Simulation summary

O penetration into Ru(0001), the most weakly bound atom of an adsorbed layer of 10.5 O atoms/nm² (6 per cell), with the others left on the surface, from its most stable site on the surface to that up to 2.15 Å deep
functional: BEEF-vdW + harmonic transition-state theory on rescaled rev-vdW-DF2 geometries and vibrations
remark: not checked against measurements
log10 of the rate constant in s⁻¹ (200 °C): -25.7
log10 of the rate constant in s⁻¹ (300 °C): -18.9
log10 of the rate constant in s⁻¹ (400 °C): -14.2

outward diffusion of O at the Si/Ti-terminated C54-TiSi2(131) surface, axes a < b < c, the most weakly bound atom of an adsorbed layer of 5.4 O atoms/nm² (4 per cell), with the others left on the surface, from its most stable site 2.15 to 4.3 Å deep to that up to 2.15 Å deep
functional: r2SCAN+rVV10 + harmonic transition-state theory on rescaled rev-vdW-DF2 geometries and vibrations
remark: not checked against measurements
log10 of the rate constant in s⁻¹ (200 °C): 12.2
log10 of the rate constant in s⁻¹ (300 °C): 12.3
log10 of the rate constant in s⁻¹ (400 °C): 12.4

F penetration into Rh(100), 1.7 F atoms/nm², from its most stable site on the surface to that 2.15 to 4.3 Å deep
functional: r2SCAN+rVV10 + harmonic transition-state theory on rescaled rev-vdW-DF2 geometries and vibrations
remark: not checked against measurements; the saddle leads to a state with a displaced host atom
log10 of the rate constant in s⁻¹ (200 °C): -45.7
log10 of the rate constant in s⁻¹ (300 °C): -35.6
log10 of the rate constant in s⁻¹ (400 °C): -28.5

O migration (outward) at PtSi(011) (Si termination), axes b < a < c, 1.3 O atoms/nm², from its most stable site up to 2.37 Å deep to that on the surface
functional: RPBE + harmonic transition-state theory on rescaled rev-vdW-DF2 geometries and vibrations
remark: not checked against measurements; metastable, as a structure with a displaced host atom lies lower; the saddle leads to a state with a displaced host atom
log10 of the rate constant in s⁻¹ (200 °C): 2.5
log10 of the rate constant in s⁻¹ (300 °C): 4.3
log10 of the rate constant in s⁻¹ (400 °C): 5.6